MgHgCd2S4 (110) [I-42m, tetragonal], top layer MgHgS2, then Cd2S2 and, on the other side, top layer Cd2S2, then MgHgS2 | r²SCAN+rVV10 | mean surface energy 0.57 J/m² | mean tensile surface stress averaged over directions 0.1 N/m
YRh2Ge2 (101) [I4/mmm, tetragonal], top layer Y, then Rh and, on the other side, top layer Rh, then Ge | r2SCAN | mean surface energy 1.69 J/m² | mean tensile surface stress averaged over directions 1.0 N/m
ZnSnSbAs [R3m], (01-12) surface, ending in As over Sb and, on the other side, ending in Zn over Sn | r²SCAN+rVV10 | mean surface energy 0.75 J/m² | mean tensile surface stress averaged over directions 0.6 N/m
Sr6Y2Al4O15 (100) [C2, monoclinic], top layer Sr, then O and, on the other side, top layer O, then SrYO and Al | r2SCAN | mean surface energy 1.15 J/m² | mean tensile surface stress averaged over directions 0.5 N/m
FeGa (02-21) [R-3m, rhombohedral], top layer Ga, then 2 Ga and, on the other side, top layer 2 Ga, then 2 Fe and Fe | r2SCAN | mean surface energy 1.60 J/m² | mean tensile surface stress averaged over directions 1.1 N/m
Ti2GaN MAX phase (0001), top layer Ga, then Ti and, on the other side, top layer Ti, then N | r2SCAN | mean surface energy 2.48 J/m² | mean tensile surface stress averaged over directions 2.0 N/m
α-pentatantalum trisilicide (101) [I4/mcm, tetragonal], top layer a half-occupied layer of Ta, then Si | r2SCAN | mean surface energy 2.80 J/m² | mean tensile surface stress averaged over directions 2.6 N/m
Nb15MoO41 (001) [C2, monoclinic], top layer O, then O and Nb and, on the other side, top layer O, then Nb and O | r2SCAN | mean surface energy 1.00 J/m² | mean tensile surface stress averaged over directions 0.4 N/m
PrNi2In (100) [Pmma, orthorhombic], top layer PrNiIn, then Ni and, on the other side, top layer Ni, then PrNiIn | r2SCAN | mean surface energy 1.34 J/m² | mean tensile surface stress averaged over directions 1.0 N/m
Hf2Zn (001) [I4/mmm, tetragonal], top layer Zn, then Hf and, on the other side, top layer Hf, then Hf | r2SCAN | mean surface energy 1.77 J/m² | mean tensile surface stress averaged over directions 1.8 N/m
distrontium iridium tetroxide (Sr2IrO4) [I4/mmm, tetragonal], (101) surface plane, top layer a half-occupied layer of Sr, then O | r2SCAN | mean surface energy 1.19 J/m² | mean tensile surface stress averaged over directions 2.2 N/m
CaCu2F9 (01-11) [P321, trigonal], top layer F, then 3 F and, on the other side, top layer F, then F and F | r2SCAN (remark: The work function lies outside the usual range, so it may be wrong; The electron affinity lies outside the usual range, so it may be wrong) | mean surface energy 0.34 J/m² | mean tensile surface stress averaged over directions 0.0 N/m
Ca3Au4 [R-3], (11-20) surface, ending in Ca over Au and, on the other side, ending in 2 Au over Ca | r2SCAN | mean surface energy 0.79 J/m² | mean tensile surface stress averaged over directions 0.8 N/m
Sc5SiSe4 [I4/m], (100) surface, ending in half a plane of ScSe over ScSi and, on the other side, ending in half a plane of ScSe over Se | r2SCAN | mean surface energy 0.88 J/m² | mean tensile surface stress averaged over directions 1.2 N/m
Sr2Ag2Sn (001) [C2/c, monoclinic], top layer a half-occupied layer of Sr, then Sn and, on the other side, top layer a half-occupied layer of Sr, then 2 Ag | r2SCAN | mean surface energy 0.80 J/m² | mean tensile surface stress averaged over directions 0.5 N/m
HgIn4Te3 (100) [Pmn21, orthorhombic], top layer HgIn2Te, then In and, on the other side, top layer In, then 2 Te | r²SCAN+rVV10 | mean surface energy 0.43 J/m² | mean tensile surface stress averaged over directions 0.2 N/m